Q: What does HSE06 give for a (110)-oriented surface of PdV in No. 62 (3.9 Å thick)?
A: The theoretical band gap is 0.00 eV.

Q: What does HISS give for a (010)-oriented surface of Ba3Ge4 in No. 71 (12.4 Å thick)?
A: The theoretical band gap is 0.00 eV.

Task: estimate the HSE12 result for AgYMg in No. 189.
Answer: theoretical band gap 0.00 eV

Q: What does r2SCAN give for In4AgLiSe6I2 in No. 1?
A: The theoretical band gap is 1.20 eV.